DFT results

amorphous ternary oxide containing gallium and zinc in a mole ratio of 1 to 5, O atom (bonded to 2 Ga and 2 Zn; to 2 Ga and 1 Zn without the defect; 2.41 Å from the defect) at an O vacancy (charge +2; the missing O was bonded to 1 Ga and 3 Zn; nearest metals Ga at 2.0 Å, Zn at 2.1 Å, Zn at 2.6 Å, Zn at 2.7 Å and Ga at 3.2 Å) by r2SCAN (remark: such values missed their lab check; a learned potential made the glass) → quadrupole coupling C_Q of ¹⁷O -4.04 MHz, field-gradient asymmetry η 0.07